{"compound": "an isolated pair of neutral Ar and Kr atoms", "system": "lowest electronic state found, relative to the separate atoms", "method": "scalar-relativistic ωB97M-V", "remark": "the same calculation in r2SCAN missed its lab check on noble gases' repulsion below 80 eV", "interaction energy at a separation of 0.5 Å [eV]": 1247.0, "interaction energy at a separation of 0.6 Å [eV]": 711.0, "interaction energy at a separation of 0.7 Å [eV]": 445.5, "interaction energy at a separation of 0.8 Å [eV]": 295.7, "interaction energy at a separation of 0.9 Å [eV]": 201.1, "interaction energy at a separation of 1 Å [eV]": 137.7}
{"compound": "pristine surface of amorphous InGaZnO4", "system": "Cl atom (bonded to Si; one of 2 alike) of intact adsorbed SiHCl3, surface coverage 0.86 nm⁻²", "method": "r2SCAN ΔSCF on r2SCAN+rVV10 geometries", "remark": "its lab check passed, but had no case like this; one small patch, and a learned potential made the glass; partly dissociated, with a bond stretched by over 18%; at best metastable, as a reacted form is lower", "Cl 2p3/2 BE (vs. E_vac of the adsorbate-free surface, one-point calibration to experiment) [eV]": 205.78}
{"compound": "cubic MgO (100) slab model (rock salt, Fm-3m, 8 cation layers, no substrate)", "system": "under -2% biaxial strain, clean surfaces", "method": "r2SCAN+rVV10", "remark": "not checked against measurements", "mean cation q_Bader (cation layer 1 from the surface, two-face average) [e]": 1.67, "mean cation q_Bader (cation layer 2 from the surface, two-face average) [e]": 1.66, "mean cation q_Bader (cation layer 3 from the surface, two-face average) [e]": 1.66, "mean cation q_Bader (cation layer 4 from the surface, two-face average) [e]": 1.66}
{"compound": "a-SiO2 with F at an areal density of 4.1 × 10¹⁴ cm⁻²", "system": "etch step (*O)SiF3 + CH3F(g) → *OCH3 + SiF4(g) (CH3F breaking the last Si-O back bond; once the site has reacted with 1 HF), surface Si with pre-reaction bonds to F of 1.56, 1.57 and 1.57 Å and to O of 1.61 Å, of which the 1.61 Å one breaks, lateral cell area 1.45 nm²", "method": "RPBE//r2SCAN+rVV10", "remark": "r2SCAN+rVV10 missed its lab check on barriers; one patch of a glass that a learned potential made; one site of one small amorphous model; the surface is metastable, as it has a lower form", "activation barrier relative to the adsorbed reactants [eV]": 2.68, "TS energy relative to isolated reactants [eV]": 2.88, "Ea,rev (from adsorbed products) [eV]": 2.96, "effective barrier (largest energy rise from an earlier to a later state along the pathway, including desorption) [eV]": 2.88}
{"compound": "InGaZnO4 (R3m) containing 3.1×10²¹ cm⁻³ of Ca_Zn defects (25% of Zn sites)", "system": "crystalline, Ga and Zn in distinct layers, ordered neutral dopants, lattice constants fixed at pristine r2SCAN values, SOC neglected", "method": "LAK on r2SCAN geometries", "remark": "not checked against measurements", "number of free carriers per dopant atom in the host bands": 0.00}
{"compound": "gaseous As(NH2)3", "system": "name: triaminoarsine", "method": "ωB97M-V without VV10//ωB97X-D3(BJ)", "dipole moment μ [D]": 0.96}
{"compound": "HCl adsorbate on the clean (110) surface of niobium", "system": "molecularly adsorbed at 0.81 per nm²", "method": "RPBE", "remark": "the same calculation in r2SCAN+rVV10 missed its lab check; at best metastable, as a reacted form is lower in r2SCAN+rVV10", "E_ads (negative for stable adsorption) [eV]": -0.06}
{"compound": "Ta2N", "space_group": "P-31m", "system": "Ag diffusion by exchange with a vacancy, substituting for Ta, as a complex with a vacant Ta site", "method": "RPBE on r2SCAN geometries", "remark": "not checked against measurements; activation energies built on it missed their lab check", "barrier to migration parallel to the (001) plane [eV]": 3.86, "upper-bound activation energy for migration in three dimensions [eV]": 3.99, "E_saddle,max (solute hops) − E_min (solute–vacancy pair) [eV]": 0.80}
{"compound": "WN", "space_group": "Pm-3m", "system": "Au_W center, rich limits from the elemental reference phases or the onset of spontaneous vacancy formation, neglecting secondary compound phases", "method": "r²SCAN", "remark": "not checked against measurements", "solution energy of Au under W-rich conditions, relative to bulk Au [eV]": 5.24, "solution energy of Au under N-rich conditions, relative to bulk Au [eV]": 4.28}
{"compound": "layer-ordered wurtzite GaN with Sc on 41.7% of cation sites, all in every second (0001) cation layer", "system": "Ga28Sc20N48 supercell, cell relaxed to zero stress, no domain walls", "method": "r2SCAN+rVV10", "remark": "this method missed its lab check", "piezoelectric charge coefficient (d33) [pm/V]": 10.8, "piezoelectric charge coefficient (d31) [pm/V]": -4.3, "piezoelectric charge coefficient (d15) [pm/V]": -5.0, "thin-film piezoelectric coefficient d33,f along c, substrate-clamped [pm/V]": 6.30}
{"compound": "amorphous In-Zn oxide (In:Zn = 1:3)", "system": "O vacancy (charge +1; the missing O was bonded to 2 In and 2 Zn; nearest metals In at 1.8 Å, Zn at 2.3 Å, In at 2.6 Å, Zn at 3.2 Å and Zn at 3.3 Å)", "method": "HSE06 on r2SCAN geometries", "remark": "not checked against measurements; a learned potential made the glass; it may ionize in a larger cell; this form is never the stable one in HSE06", "rms EPR linewidth ΔB_rms (whole pattern, In, Ga and H hyperfine structure) [mT]": 450.7, "overall ESR hyperfine broadening from In, Ga and H nuclei (standard deviation σ, single dominant nucleus excluded) [mT]": 16.2, "spin participation ratio (as a fraction of a cell of about 150 atoms)": 0.038}
{"compound": "appearance of O⁺ from gaseous VO(OH)3 under electron impact (co-products: V(OH)3 + 2 e⁻)", "method": "ωB97M-V//ωB97X-D3(BJ)", "remark": "not checked against measurements; unsure, as CCSD(T) disagrees", "Eth (thermochemical, 0 K) [eV]": 19.47}
{"compound": "Si(001)-(2×1) surface terminated with hydrogen except at the reaction site", "system": "band of the bend of SiH bonded to Ge and two Si (2 modes per cell) at the reacting site after the step Si2H6(g) → Si2H5* + H* (at the two atoms of one dimer (bare Si and bare Ge)), in-plane cell area of 2.4 nm²", "method": "r2SCAN+rVV10", "remark": "the product may have lower forms", "minimum harmonic wavenumber among the band's modes [cm^-1]": 613, "harmonic frequency ω of the band's highest-frequency mode [cm^-1]": 624}
{"compound": "Hf–O bond cleavage by F⁻ in the hafnium silicate cluster model Hf(OH)3-OSi(OH)3 in aqueous solution", "system": "3 additional explicit waters, etchant concentration 1 mol/L, via initial coordination of the entering group to the metal", "method": "LC-ωPBE-D3(BJ)/SMD//B3LYP-D4", "remark": "this method missed its lab check; the metal has fewer neighbors than in many solids, so may react far more easily than its film; the metal may hold too few waters; ωB97M-V's barriers on metals are below measured ones; forms with a further bridge, which can be much lower, were left out", "overall free-energy barrier ΔG‡ (25 °C, largest climb from the reactants or any earlier minimum) [kJ mol⁻¹]": 50.3, "lg(k/s⁻¹) per bond from Eyring theory at 25 °C and c(etchant) = 1 mol/L": 4.0}
{"compound": "initially bare Cu(100), after adsorbing 7.9 H per nm²", "system": "reaction H(g) → H(surface), 1.01 nm² cell", "method": "rev-vdW-DF2//r2SCAN+rVV10", "remark": "r2SCAN+rVV10 missed its lab check; a rebuilt layer, which a real surface needn't reach", "average reaction energy from zero to this coverage [eV]": -2.57}
{"compound": "amorphous In-Ga-Zn-O (In:Ga:Zn = 1:1:2)", "system": "O atom (bonded to 4 Zn; 3.22 Å from the defect) at interstitial H (charge +1; as a hydroxyl; nearest metals Zn at 2.2 Å, Zn at 2.5 Å, Zn at 2.5 Å, In at 2.7 Å and Zn at 3.1 Å)", "method": "LAK on r2SCAN geometries", "remark": "such values missed their lab check; a learned potential made the glass", "¹⁷O quadrupole coupling C_Q (eQV_zz/h) [MHz]": -2.29}
{"compound": "Au atom occupying an Pd site in amorphous Pd78Cu6Si16", "system": "mean across local environments, one per site", "method": "r²SCAN", "remark": "not checked against measurements; a learned potential made the glass; sites were chosen for an easy hop of the host's atom", "dopant–vacancy pair binding energy, adjacent Pd vacancy, positive if attractive [eV]": 0.09}
{"compound": "HI on Mo/N-terminated β-Mo2N(001)", "method": "RPBE//rev-vdW-DF2", "remark": "the same calculation in rev-vdW-DF2 missed its lab check", "adsorption energy (negative values indicate binding) [eV]": -0.15}
{"compound": "SiHOCH3 adsorbed on Si-terminated ZrSi2(021) (axes c < a < b)", "method": "rev-vdW-DF2", "remark": "this method missed its lab check", "formation energy referenced to gas-phase CH4, H2O, SiH4 and H2 [eV]": -0.47}
{"compound": "amorphous In-Ga-Zn-O (In:Ga:Zn = 1:2:1)", "system": "Zn atom (bonded to 4 O; to 5 O without the defect; 2.43 Å from the defect) at interstitial H (charge +1; as a hydroxyl; nearest metals Zn at 2.4 Å, In at 2.6 Å, In at 2.6 Å, Ga at 2.9 Å and Ga at 3.0 Å)", "method": "LAK on r2SCAN geometries", "remark": "such values missed their lab check; a learned potential made the glass", "C_Q (e²qQ/h) of ⁶⁷Zn [MHz]": 36.9}
{"compound": "a shorted capacitor of polar (Pca21) Hf0.5Zr0.5O2 (001) between Mo(110) electrodes", "system": "8 cation planes thick, ordered alloy, bcc Mo strained to fit the film, abrupt single-domain model, polarization counted from cubic fluorite, with 1/2 O removed and 1/2 F added for each outermost cation at its top interface, at the bottom electrode", "method": "TASK on r2SCAN+rVV10 geometries", "remark": "the same calculation in r2SCAN+rVV10 missed its lab check; includes any change in the interface's bonding", "electron barrier change ΔΦn upon polarization switching (away from the electrode minus toward it) [eV]": 0.23}
{"compound": "layered hexagonal phase of AlN with a lutetium cation fraction of 41.7%, constrained to stay flat", "system": "stress-free, Al28Lu20N48 SQS supercell, one configuration", "method": "r²SCAN", "remark": "not checked against measurements", "unit-cell parameter a [Å]": 3.551, "c [Å]": 4.498}
{"compound": "vapor-phase conversion of Nb(CH3O)5 and Al(CH3)3 into Nb(CH3O)4(CH3) and Al(CH3O)(CH3)2 by exchange of ligands", "method": "ωB97X-D3(BJ)", "first reactant's reacting Nb–O bond length [Å]": 1.90, "BO_Mayer(Nb–O) of the reacting bond in reactant 1": 0.96, "Hirshfeld partial charge on the Nb atom of the first reactant [e]": 1.00, "R_Al–C (reacting bond in reactant 2) [Å]": 1.96, "Mayer bond order (MBO) of the reactive Al–C bond in the second reactant": 1.05, "Hirshfeld (stockholder) charge of aluminum in the second reactant [e]": 0.59}
{"compound": "4H-SiC", "space_group": "P63mc", "system": "Se_C center, lowest-energy configuration for each charge state", "method": "DD-r2SCAN", "remark": "not checked against measurements", "ΔV_rel (q = +1, EF = EV) [Å^3]": 13.9, "trace of the relaxation volume tensor for q = +1, EF at the CBM [Å^3]": 14.3, "dE_f/dε_∥ ((001) biaxial strain, tension positive, charge state +1, EF = E_VBM) [meV/%]": -411, "lowest slope of formation energy vs. tensile strain among defect orientations, uniaxial stress along [100], charge +1, Fermi level at the valence band maximum [meV/%]": -168, "maximum strain derivative of the defect formation energy over orientations, uniaxial tension along [100], charge state +1, Fermi level at the VBM [meV/%]": -156}